crystal & method & remark & result \\
\hline
substitutional Cr on the Mo site next to S vacancy in freestanding 2H-MoS₂ monolayer & hybrid DFT (HSE06) & - & most stable charge with Fermi level in mid gap 0.00 e; highest stable charge 1 e; lowest stable charge -1 e \\
S vacancy in free-standing monolayer 2H-WS₂ under 2% biaxial tensile strain & hybrid DFT (HSE06) & - & most stable charge with Fermi level in mid gap 0.00 e; highest stable charge 0.00 e; lowest stable charge -1 e \\
2H-WSe₂ (monolayer, free-standing), defect: CH₂_Se & hybrid DFT (HSE06) & - & most stable charge with Fermi level in mid gap 0.00 e; only stable charge 0.00 e \\
Mo interstitial within a freestanding 2H-MoSe₂ monolayer & rev-vdW-DF2 & - & most stable charge with Fermi level in mid gap 0.00 e \\
hydrogen atom replacing sulfur in a free-standing 1T-ZrS₂ monolayer & dielectric-dependent range-separated hybrid r2SCAN & - & most stable charge with Fermi level in mid gap 1 e; highest stable charge 1 e; lowest stable charge 0.00 e \\
Sb adatom on freestanding monolayer 1T-SnS₂ & rev-vdW-DF2 & a further charge may be stable & most stable charge with Fermi level in mid gap 1 e \\
Sn on B's site beside Cl on N's site in free-standing monolayer h-BN & r2SCAN+rVV10 & - & most stable charge with Fermi level in mid gap 0.00 e \\
Al adatom on freestanding monolayer 1T-PtS₂ & dielectric-dependent range-separated hybrid r2SCAN & - & most stable charge with Fermi level in mid gap 0.00 e; highest stable charge 2 e; lowest stable charge -1 e \\
Nb-for-Mo substitution in a suspended 2H Janus MoSSe monolayer & r2SCAN+rVV10 & - & most stable charge with Fermi level in mid gap -1 e \\
vacancy of Se in free-standing monolayer WSSe (Janus 2H) & rev-vdW-DF2 & - & most stable charge with Fermi level in mid gap 0.00 e \\
O_ads on free-standing monolayer penta-PdSe₂ & dielectric-dependent range-separated hybrid r2SCAN & a charge is only barely stable & most stable charge with Fermi level in mid gap 0.00 e; highest stable charge 0.00 e; lowest stable charge -1 e \\
a vacancy of Se beside a vacancy of Se across the layer in free-standing monolayer 1T-ZrSe2 & rev-vdW-DF2 & a further charge may be stable & most stable charge with Fermi level in mid gap 1 e \\